When monoclinic Cr2P5O16 [P2/c] is calculated with HSE06, the calculated energy band gap is 0.64 eV.